Formula  Case  Functional  Remark  XPS chemical shift ΔEb of the In 3d level relative to its mean in the defect-free film [eV]
amorphous In2O3  In atom (neighbours O at 2.13, 2.24, 2.24, 2.24 and 2.36 Å; H at 1.78 Å; nearest metal In at 3.16 Å; 1.78 Å from the defect) at an O vacancy holding two H (charge 0; as two H on metals; the missing O was bonded to 4 In; nearest metals In at 1.8 Å, In at 2.4 Å, In at 2.5 Å, In at 3.1 Å and In at 3.7 Å)  r2SCAN ΔSCF  not checked against measurements; a learned potential made the glass  -0.30